Computed values

- V$_{2}$Co$_{2}$O$_{7}$ (C2/c): r²SCAN net magnetization 0.55 Bohr magnetons per atom
- CoMo$_{2}$Ti (Imm2), parallel magnetic moments: LDA net magnetization 0.22 Bohr magnetons per atom